Simulation summary

Q: What does r2SCANh give for kesterite Cu2ZnGeS4 (I-4, no. 82)?
A: The net magnetic moment μ is 0.00 μ_B/atom.

Q: What does r²SCAN give for NbCoRu (P63/mmc)?
A: The shear modulus is 108 GPa and the modulus of elasticity is 282 GPa.